Computed values

r²SCAN predicts that the (100) face of ZrAu$_{2}$Al$_{2}$ (P4/nmm) (6.1 Å thick layer) has a density of states within about 0.2 eV of the Fermi energy of 0.620 states/eV per atom.

LAK gives a neutral missing Al atom (next to 4 P) in Al$_{5}$NP$_{4}$ (I$\bar{4}$) (periodic cell with 30 atoms) a total magnetic moment per cell of 3 Bohr magnetons and a largest on-site spin moment of 0.298 Bohr magnetons.

r²SCAN predicts that a neutral Mg-on-Ni antisite in MgNiF$_{5}$ (C2/c) (periodic cell with 28 atoms) (remark: not the ground state) has a total magnetic moment per cell of 2 Bohr magnetons and a largest on-site spin moment of 0.666 Bohr magnetons.

r²SCAN gives SrPtAgGa2 (P4/nmm) a theoretical band gap E$_{g}$ of 0.00 eV.

PBEsol predicts that a film with its surfaces parallel to the (100) planes of RbCaSb (thickness ~11 Å, Ba replacing the outermost Ca atoms) has an IP of 2.52 eV.

AM05 gives Cd$_{3}$AlGa$_{2}$Bi$_{3}$Te$_{3}$ (Cm) (remark: doubtful: it includes the strain energy of another functional's geometry) a ΔH$_{f}$ of -0.16 eV atom⁻¹.

SevenNet-l3i5+D3(BJ) (machine-learned potential) predicts that MgScZrIr (F$\bar{4}$3m) has a Hill-averaged shear modulus G$_{H}$ of 17.33 GPa, a Young's modulus (Voigt–Reuss–Hill average) of 49.56 GPa, a C$_{11}$ of 117.3 GPa, a C$_{12}$ of 116.9 GPa, a C$_{44}$ of 56.69 GPa and a Poisson's ratio from the Hill-averaged bulk and shear moduli of 0.429.

r2SCAN+SOC predicts that RuCu3Zn4 (P4/mmm) has a density of states within about 0.4 eV of the Fermi energy of 0.347 states/eV per atom.

r²SCAN gives a film with its surfaces parallel to the (100) planes of Fe$_{3}$Pt (thickness ~7 Å, Mo replacing the outermost Fe atoms) (remark: doubtful) a WF of 4.91 eV.

r2SCAN+D3(BJ) predicts that the (010) face of Ag$_{2}$HgGeS$_{3}$Te (Cm) (8.0 Å thick layer) has an IP of 6.05 eV.

PBEsol predicts that Mg3Sc3Pd2Au (P-62m) has a theoretical band gap E$_{g}$ of 0.00 eV.

PBEsol gives neutral F in an interstitial position in RuAgBi$_{2}$O$_{6}$ (R3) (periodic cell with 30 atoms) (remark: doubtful: the moment doesn't fit the electron count, so bands are partly filled on this k-mesh) a density of states within about 0.4 eV of the Fermi energy of 0.454 states/eV per atom, a spin polarization near the Fermi level of -0.91 %, a total magnetic moment per cell of 2.62 Bohr magnetons and a largest on-site spin moment of 0.561 Bohr magnetons.

HSE06 predicts that Ru substituting for Rh in ScRh2NiB (P4/mmm) (1 in 12) (remark: doubtful: it includes the strain energy of another functional's geometry) has a substitution energy of 0.97 eV.

GAM predicts that the (100) surface of Cd2ZnS3 (Pmn21) (8.0 Å film) has a theoretical band gap E$_{g}$ of 2.17 eV.

HSE12 gives a (10-10) film of Y3Ni2CuAl3 (about 12 Å thick (on the ordered crystal's own axes), with Sc for the outermost Y) a density of states within about 0.2 eV of the Fermi energy of 0.570 states/eV per atom.

HSE06+D3(BJ) gives substitutional Nb on the Ta site (site 1 of 2) in 4Hb-TaS$_{2}$ (P6$_{3}$/mmc) (1 of 12 replaced) (remark: doubtful: it includes the strain energy of another functional's geometry) a substitution energy of 0.10 eV.

rev-vdW-DF2 gives CaSn$_{2}$P$_{2}$ (R$\bar{3}$m) a density of states within about 0.4 eV of the Fermi energy of 0.133 states/eV per atom.

r2SCAN+SOC gives a neutral missing Cd atom (site 4 of 4) in ordered Cd$_{0.875}$Zn$_{0.125}$S (Imm2) (32-atom host supercell, chemical potentials taken from the elemental phases) (remark: doubtful: it includes the strain energy of another functional's geometry) an E$_{f}$ of 3.30 eV.

HSE12+SOC gives the (110) face of Ta$_{4}$Rh (I4/m) (5.0 Å thick layer) (remark: doubtful: it includes the strain energy of another functional's geometry) a surface energy per unit area of 3.69 J/m^2.

PBEsol predicts that substitutional N on the O site in Sr$_{3}$CaIrO$_{6}$ (R$\bar{3}$c) (1 of 24 replaced) (remark: doubtful) has a substitution energy of 3.66 eV.

r²SCAN predicts that a film with its surfaces parallel to the (0001) planes of Ti$_{4}$Al$_{3}$ (thickness ~11 Å, Si replacing the outermost Al atoms) (remark: doubtful: the cells may be in different spin or electronic states, so their differences needn't come from the stated change) has a WF of 4.18 eV.

r²SCAN gives substitutional P on the O site in ordered Ba$_{0.5}$Sr$_{0.5}$O (P$\bar{6}$m2) (1 of 18 replaced) an a of 3.730 Å, a cell parameter along the c axis of 6.478 Å, an average nearest-neighbor distance at the 6-coordinate dopant site of 2.909 Å and a relative change in volume per atom of 4.158 %.

HSE06 predicts that a neutral Nb vacancy in TiNbMo2N4 (P-6m2) (32-atom cell, from the pure elements) (remark: doubtful: it includes the strain energy of another functional's geometry) has an E$_{f}$ of 4.58 eV.

r²SCAN predicts that the (11$\bar{2}$0) face of InGa$_{3}$AsSb$_{3}$ (R3m) (8.6 Å thick layer) has an E$_{vac}$ − E$_{CBM}$ of 3.87 eV.